At the PET-OMat-S (machine-learned potential) level, In8NP7 in No. 115 shows a formation enthalpy of -0.16 eV/atom.